rhombohedral HgGaSbTe (R3m), (11-20) surface, 11.1 Å thin film by LDA → electron affinity 4.46 eV
trigonal In2AlAs3 (P-3m1), (10-10) surface, 13.6 Å thin film by LDA → density of states within about 0.2 eV of the Fermi level 0.319 states/eV per atom
hexagonal TiIrGe (P-6m2), (11-20) surface, 8.5 Å thin film by r2SCAN+SOC (remark: doubtful: it includes the strain energy of another functional's geometry) → surface energy 2.10 J/m²
orthorhombic GdPd2Ga2Si (Cmmm) by r²SCAN → bulk modulus 130 GPa
tetragonal La5Zn4Al (P4/mmm) by HSE12 → calculated band gap 0.00 eV
tetragonal NbPd3Zn2 (P4/mmm) by LDA → density of states within about 0.4 eV of the Fermi level 0.422 states/eV per atom
MoN (P63/mmc) by HSE → density of states within about 0.4 eV of the Fermi level 0.295 states/eV per atom
rhombohedral InGaZnO4 (indium gallium zinc oxide) (R3m), strontium incorporated on the indium sublattice (SrIn), 1-in-4 replacement by HSE → calculated widest gap near the Fermi level 2.725 eV, calculated gap between filled and empty levels 0.000 eV, net spin moment of the cell 1 μB, largest spin moment on one atom 0.087 μB; vs measured: undoped InGaZnO4 (R-3m): band gap 3.5 eV (single crystal)
orthorhombic ordered ZrTe0.5Se0.5 (Pmc21) by GGA-PBEsol → calculated band gap 0.00 eV
trigonal La3P2S (P-3m1), (11-20) surface, 4.2 Å thin film by GGA-PBEsol → density of states within about 0.2 eV of the Fermi level 0.388 states/eV per atom
tetragonal TiRh2Al (I4/mmm), (100) surface, 4.1 Å thin film by HISS → work function 4.40 eV
monoclinic In4Ga3P3As4 (Cm), zinc incorporated on the indium sublattice (ZnIn) (next to 3 As and 1 P), 1-in-12 replacement by HSE (remark: doubtful) → calculated widest gap near the Fermi level 0.634 eV
monoclinic Mg4SnTe4Se (Cm) by GGA-PBEsol (remark: doubtful) → electron effective mass 0.80 electron masses
WRh3 (P63/mmc), Hf substituting for W, 1 in 6 by MGGAC (remark: doubtful: the average over energy may be far from the value at the Fermi level itself, and can even change the other way) → density of states within about 0.4 eV of the Fermi level 0.683 states/eV per atom
Hf3C2Sb (P63/mmc), neutral Hf interstitial, 36-atom cell, from the pure elements by HSE (remark: doubtful: it includes the strain energy of another functional's geometry) → formation energy 4.81 eV
Ag2HfCl6, neutral Ag vacancy in a sheet, 36-atom cell, from the pure elements by HSE (remark: doubtful: it includes the strain energy of another functional's geometry) → formation energy 1.94 eV
trigonal Ba3InSb2O9 (P-3m1), neutral barium-site vacancy (VBa) (site 1 of 2), pure-element reservoirs, 45-atom supercell by MACE-MPA-0 (machine-learned potential) → formation energy 4.83 eV
hexagonal BaPd6Sb4 (P-6m2), bismuth incorporated on the antimony sublattice (BiSb) (9-fold site), 1-in-12 replacement by PET-OMAD-S (machine-learned potential) → substitution energy 0.67 eV
tetragonal FeCoGa (I4mm), neutral iron-on-cobalt antisite (FeCo), supercell size: 27 atoms by r²SCAN → density of states within about 0.4 eV of the Fermi level 0.586 states/eV per atom, spin polarisation near the Fermi level -51.86 %, net spin moment of the cell 39.79 μB, largest spin moment on one atom 2.878 μB
rhombohedral ordered Cd0.2Zn0.8Se0.2Te0.8 (R3m) by LDA → electron effective mass 0.06 electron masses
monoclinic Ba4Zn2Bi3Sb (Cm) by HSE → volume 38.1 Å³ per atom
tetragonal YPd5Si (P4/mmm), gold incorporated on the palladium sublattice (AuPd) (12-fold site), 1-in-20 replacement by GGA-PBEsol → substitution energy 0.29 eV
tetragonal ordered CuGa0.5Al0.5Se2 (I-42m), cadmium incorporated on the aluminum sublattice (CdAl), 1-in-5 replacement by r²SCAN → lattice constant a 5.571 Å, lattice constant c 11.32 Å, mean distance from the doped site to its 4 nearest neighbours 2.621 Å, change in volume per atom 1.285 %
trigonal WCuAl (P3112) by PET-MAD-S 1.6 (machine-learned potential) (remark: without LO-TO splitting) → highest zone-center phonon 371 cm⁻¹
cubic Mg4LaY (F-43m) by rVV10 → density of states within about 0.4 eV of the Fermi level 1.063 states/eV per atom
PdCoO2 delafossite, rhodium incorporated on the cobalt sublattice (RhCo), 1-in-7 replacement by r2SCAN+rVV10 → substitution energy 1.57 eV
rhombohedral LiScHf2O6 (R3), cadmium incorporated on the lithium sublattice (CdLi), 1-in-4 replacement by r²SCAN (remark: doubtful) → substitution energy 4.54 eV
monoclinic SrSbS2I (P21/m) by HSE → volume 34.7 Å³ per atom
YHfCo4 (F-43m), Ca substituting for Y, 1 in 4 by GGA-PBEsol → substitution energy 1.15 eV
Zr5Pb3Se (P63/mcm), S substituting for Se, 1 in 4 by HSE → density of states within about 0.4 eV of the Fermi level 0.370 states/eV per atom
paraelectric antimony sulphoiodide (Pnma), phosphorus incorporated on the antimony sublattice (PSb), 1-in-8 replacement by r2SCAN+D3(BJ) → lattice constant a 8.650 Å, lattice constant b 4.065 Å, lattice constant c 10.29 Å, mean distance from the doped site to its 3 nearest neighbours 2.180 Å, change in volume per atom -0.150 %
tetragonal ThRh2B2C (I4/mmm), (100) surface, 3.8 Å thin film by r²SCAN → calculated band gap 0.00 eV